First-principles data

r²SCAN+rVV10 run on adsorbed CF on clean NiAl(110), coverage 1.08 per nm², intact (remark: at best metastable, as a reacted form is lower in r2SCAN+rVV10) finished: net Bader charge on the adsorbate = -1.39 e, work function change on adsorption = 0.20 eV, magnitude of the adsorbate's Hirshfeld spin moment = 0.00 μB
r²SCAN+rVV10 run on pyrrole adsorbed on hydroxylated monoclinic HfO2(-111), with 2.3 terminal OH and 2.3 bridging OH per nm², coverage 0.76 per nm², intact finished: net Bader charge on the adsorbate = 0.06 e, vacuum level shift on adsorption = -0.18 eV